Simulation summary

| crystal | case | method | remark | E$_{pot}$ relative to the resting slab plus the isolated projectile [eV] |
|---|---|---|---|---|
| bare W(110) | one impact of a neutral 25 eV F atom, incident along the normal, on a line that passes 0.87 Å from W at the top and 0.84 Å from W 2.1 Å below the top, slab at 0 K, at the moment of the greatest force on the projectile | r²SCAN | not checked against measurements; one trajectory, not a mean | 12.69 |